At the r2SCAN level, Ti2CuSb3 (space group P-4m2, No. 115) shows a density of 7.31 g/cm³, an energy above competing phases of 70 meV/atom and a states at Fermi level of 0.61 per eV per atom.

According to r2SCAN, the hexagonal niobium disilicide (11-21) surface (remark: on (11−21), with the saddle 0.27 eV below the gas) has a barrier to splitting gaseous H2O in r2SCAN of 0.00 eV.

According to r2SCAN+rVV10, Na6ZnS4 (space group P63mc) has a density of 2.38 g/cm³, an energy above competing phases of -19 meV/atom and a cohesive energy of 3.14 eV/atom.

According to r2SCAN, the KPd3Hg2 (20-21) surface (space group P6/mmm, No. 191) has a surface energy of 0.82 J/m2.

According to derived from a search for surface states (r2SCAN), chalcopyrite BeSnP2 (remark: may differ on a face or cut of like energy) has a share of the crystal's semilocal gap that the face keeps of 66 %.

At the r2SCAN level, Ca7Ga3N2 (space group Cmmm, No. 65) shows a net moment of 0.00 μB/atom.

At the r2SCAN level, CsRh2P2 (space group I4/mmm) shows an energy of formation of -0.87 eV/atom.

According to r2SCAN, Ge5Se4S (space group C2/m, No. 12) has an energy of formation of -0.13 eV/atom.

According to r2SCAN, B2 GdAl has an energy of formation of -0.40 eV/atom.

At the r2SCAN level, C_i in Zr2AlN (space group P63/mmc, No. 194) shows a binding energy of one added C atom of -0.64 eV, a volume that one added C atom takes up of 5.2 Å³ and a change of the cell's net moment with one C atom added of 0.00 μB.

According to the study of adsorption in HSE06+D4 (starting from r2SCAN's structures), the LiAg3Au3 (171) surface (space group Cmmm, No. 65) has an adsorption energy of COOH by HSE06+D4 of -0.85 eV, an adsorption energy of HCOO by HSE06+D4 of -1.99 eV and an adsorption energy of COOH less that of HCOO by HSE06+D4 of 1.133 eV.

According to r2SCAN, Ba2CuO2Cl (space group R-3m, No. 166) has a calculated band gap of 2.59 eV.

According to RPBE, the Sr2ZnAl (001) surface (space group Amm2, No. 38) has an adsorption energy of N by RPBE of -1.07 eV.

According to r2SCAN, Ti4CoN2 (space group Cmcm) has a density of 5.65 g/cm³, an energy above competing phases of 21 meV/atom, a cohesive energy of 6.01 eV/atom and a states at Fermi level of 0.42 per eV per atom.

At the G0W0 from r2SCAN (with r2SCAN's spin-orbit coupling added) level, tetragonal strontium tungstate shows a calculated least direct gap by G0W0 with spin-orbit coupling of 7.00 eV and a calculated excess of the least direct gap over the band gap by G0W0 with spin-orbit coupling of 0.00 eV.

At the r2SCAN level, CaTmIn6 (space group P4/mmm, No. 123) shows a bulk modulus of 51 GPa.